Computed values

1. the Σ43 (335)[1-10] symmetric tilt grain boundary in diamond-cubic C: r2SCAN (remark: not checked against measurements) Griffith work of fracture to the crystal's plain, relaxed surfaces 8.87 J/m², ideal work of cleavage of the bulk crystal on the GB planes 11.06 J/m²
2. Σ13 (31-40)[0001] symmetric tilt grain boundary in AlB2-type TiB2: r2SCAN (remark: not checked against measurements) Griffith work of fracture to the crystal's plain, relaxed surfaces 5.80 J/m², ideal work of cleavage of the bulk crystal on the GB planes 8.64 J/m²